First-principles data

crystal & space group & case & measured & theory & remark & result \\
\hline
PdCo3 & #12 & - & - & EAM (force field) & - & Hill shear modulus 56.43 GPa; Hill Young's modulus EH 152.9 GPa; ν (Hill average) 0.354; polycrystalline longitudinal sound velocity 5.111 km/s; aggregate shear-wave velocity VS 2.427 km/s; elastic-constant Debye temperature TD 352.4 K \\
Hg5SeTe4 & Cm & +0.5% biaxial strain in the (001) plane & - & PET-OMat-S+D3(BJ) (machine-learned potential) & - & atomic volume 34 Å^3/atom \\
ordered Mg0.5Hg0.5Te & #156 & - & - & MACE-MPA-0 (machine-learned potential) & - & bulk elastic modulus 34 GPa \\
BeTe3 & P-421m & - & - & PBE & - & computed minimum direct energy gap 0.730 eV \\
HgZn2S2Se & #8 & - & - & MACE-MPA-0 (machine-learned potential) & - & Hill shear modulus 23.49 GPa; Hill Young's modulus EH 62.07 GPa; ν (Hill average) 0.321; polycrystalline longitudinal sound velocity 3.986 km/s; aggregate shear-wave velocity VS 2.046 km/s; elastic-constant Debye temperature TD 238.5 K \\
AlGa2PAs2 & #156 & - & - & r2SCAN & - & lowest optical phonon frequency at Γ (imaginary shown as negative) 60.91 cm⁻¹ \\
ordered MoSSe0.5Te0.5 & #156 & (0001) biaxial strain, ε = -2% & - & rev-vdW-DF2 & - & strain perpendicular to the (0001) plane 0.934 % \\
CuCrO2 & R-3m & - & band gap = 3.2 eV & WC & not the ground state & computed energy gap 1.0 eV \\